Crystal, Space group, Method, Result
Ca2MnSi2, C2/m, r²SCAN, nearest neighbours (Si–Si) 2.48 Å; nearest neighbours (Mn–Si) 2.52 Å; nearest neighbours (Ca–Si) 3.05 Å
GaCuTe4Cl4, P21/c, r2SCAN+rVV10, nearest neighbours (Ga–Cl) 2.16 Å; nearest neighbours (Cu–Cl) 2.41 Å; nearest neighbours (Cu–Te) 2.53 Å; nearest neighbours (Te–Te) 2.71 Å
Cr-Ni-Sn compound CrNi15Sn4, P4/mmm, r²SCAN, nearest neighbours (Cr–Ni) 2.47 Å; nearest neighbours (Ni–Ni) 2.47 Å; nearest neighbours (Ni–Sn) 2.59 Å
plutonium zirconium oxide Pu4ZrO10, R-3m, r2SCAN+U, nearest neighbours (Zr–O) 2.15 Å; nearest neighbours (Pu–O) 2.30 Å
magnesium palladium antimonide MgPd4Sb, Cmmm, r²SCAN, nearest neighbours (Mg–Pd) 2.70 Å; nearest neighbours (Pd–Sb) 2.70 Å
Na3Pm2TmSe6, C2/m, r2SCAN+rVV10, nearest neighbours (Tm–Se) 2.84 Å; nearest neighbours (Pm–Se) 2.92 Å; nearest neighbours (Na–Se) 2.98 Å
K2GeTe5, I4/mcm, r2SCAN+rVV10, nearest neighbours (Ge–Te) 2.63 Å; nearest neighbours (Te–Te) 3.02 Å; nearest neighbours (K–Te) 3.49 Å
barium cerium indium sulfide Ba2CeInS5, Cmc21, r2SCAN+rVV10, nearest neighbours (In–S) 2.41 Å; nearest neighbours (Ce–S) 2.75 Å; nearest neighbours (Ba–S) 3.15 Å
Ca2MgNi2, C2/c, r²SCAN, nearest neighbours (Ni–Ni) 2.31 Å; nearest neighbours (Mg–Ni) 2.63 Å; nearest neighbours (Ca–Ni) 2.97 Å
Hf4FeNi, I422, r²SCAN, nearest neighbours (Hf–Fe) 2.70 Å; nearest neighbours (Hf–Ni) 2.70 Å
La-Pd compound La5Pd, Cmmm, r²SCAN, nearest neighbours (La–Pd) 2.96 Å; nearest neighbours (La–La) 3.66 Å
V2Mn3Si3O12, P-1, r2SCAN+U, nearest neighbours (Si–O) 1.64 Å; nearest neighbours (V–O) 1.99 Å; nearest neighbours (Mn–O) 2.26 Å
BaPt2In2, C2/c, r²SCAN, nearest neighbours (Pt–In) 2.67 Å; nearest neighbours (Ba–Pt) 3.38 Å
Sc2Ca2Ge2O, I4/mmm, r²SCAN, nearest neighbours (Sc–O) 2.16 Å; nearest neighbours (Ca–O) 2.66 Å; nearest neighbours (Sc–Ge) 2.90 Å
CuRb6Si2O8, P-1, r2SCAN+U, nearest neighbours (Si–O) 1.62 Å; nearest neighbours (Cu–O) 1.96 Å; nearest neighbours (Rb–O) 2.77 Å
lanthanum nickel germanide La2NiGe3, Pmm2, r²SCAN, nearest neighbours (Ni–Ge) 2.32 Å; nearest neighbours (Ge–Ge) 2.53 Å; nearest neighbours (La–Ge) 3.14 Å; nearest neighbours (La–Ni) 3.16 Å
Ir-V-Ga compound Ir2VGa, I4/mmm, r²SCAN, nearest neighbours (Ir–Ga) 2.65 Å; nearest neighbours (Ir–V) 2.65 Å
C14H12F2MgO6, P21/c, r2SCAN+rVV10, nearest neighbours (H–O) 0.98 Å; nearest neighbours (H–C) 1.08 Å; nearest neighbours (C–O) 1.25 Å; nearest neighbours (C–F) 1.35 Å; nearest neighbours (C–C) 1.38 Å; nearest neighbours (Mg–O) 2.04 Å
CoPtCrO6, C2/c, r2SCAN+U, nearest neighbours (Cr–O) 1.90 Å; nearest neighbours (Pt–O) 1.97 Å; nearest neighbours (Co–O) 2.00 Å
Rh5Mg2GeB2, P4/mbm, r²SCAN, nearest neighbours (Rh–B) 2.15 Å; nearest neighbours (Rh–Ge) 2.56 Å; nearest neighbours (Mg–B) 2.65 Å
strontium zirconium ruthenium oxide Sr2ZrRuO6, Fm-3m, r²SCAN, nearest neighbours (Ru–O) 1.97 Å; nearest neighbours (Zr–O) 2.06 Å; nearest neighbours (Sr–O) 2.85 Å
G-phase Nb6Fe16Si7, Fm-3m, r²SCAN, nearest neighbours (Fe–Si) 2.32 Å; nearest neighbours (Nb–Fe) 2.78 Å
lanthanum cadmium neptunium oxide LaCdNpO6, P-31c, r²SCAN, nearest neighbours (Np–O) 2.02 Å; nearest neighbours (Cd–O) 2.30 Å; nearest neighbours (La–O) 2.44 Å
Sb2O13Se4, Pc, r²SCAN, nearest neighbours (Se–O) 1.63 Å; nearest neighbours (Sb–O) 1.92 Å